orthorhombic Fe2VO5 [Cmc21] | r²SCAN+U | crystal density: 4.48 g cm⁻³ | formation energy ΔE_cp relative to the most competing phases: 48 meV atom⁻¹
monoclinic La4CuP4O [P2/m] | r²SCAN+rVV10 | crystal density: 5.40 g cm⁻³ | formation energy ΔE_cp relative to the most competing phases: 151 meV atom⁻¹ | E_coh per atom: 5.56 eV per atom | Fermi-level density of states: 0.16 per eV per atom
triclinic BaAlO2(O2) [P1] | r²SCAN | crystal density: 4.06 g cm⁻³ | formation energy ΔE_cp relative to the most competing phases: 46 meV atom⁻¹ | E_coh per atom: 5.25 eV per atom
monoclinic Ge3As6S [C2/m] | r²SCAN+rVV10 | crystal density: 4.86 g cm⁻³ | formation energy ΔE_cp relative to the most competing phases: 21 meV atom⁻¹ | E_coh per atom: 3.45 eV per atom
hexagonal EuTiCr3As5 [P63mc] | r²SCAN | crystal density: 6.48 g cm⁻³ | formation energy ΔE_cp relative to the most competing phases: 25 meV atom⁻¹ | E_coh per atom: 3.88 eV per atom | Fermi-level density of states: 0.49 per eV per atom
orthorhombic YTa3N6 [P212121] | r²SCAN | crystal density: 9.70 g cm⁻³ | formation energy ΔE_cp relative to the most competing phases: 14 meV atom⁻¹ | E_coh per atom: 7.09 eV per atom
orthorhombic MnFeSi [Pnma], spin-unpolarized | r²SCAN | crystal density: 7.04 g cm⁻³ | E_coh per atom: 4.06 eV per atom | Fermi-level density of states: 1.51 per eV per atom
triclinic Mn5Fe2O8 [P1] | r²SCAN+U | crystal density: 5.19 g cm⁻³ | formation energy ΔE_cp relative to the most competing phases: 68 meV atom⁻¹